DFT results

When a top Sn atom (originally bonded to 5 O and 1 F) carrying 1 C2H5 (the surface has 1 F fewer) on fluorinated rutile SnO2 (110) facet with 9.3 × 10¹⁴ F atoms/cm² (1.29 nm² cell) is calculated with r²SCAN+rVV10 (remark: a state may be metastable; sensitive to the slab's thickness), the Bader charge of the Sn atom is 2.26 e, the total Bader charge of the ligands is -0.11 e, the outward displacement of the Sn atom is 0.14 Å, the length of the Sn atom's shortest bond to the surface is 2.14 Å and the number of the Sn atom's remaining bonds to the surface is 5.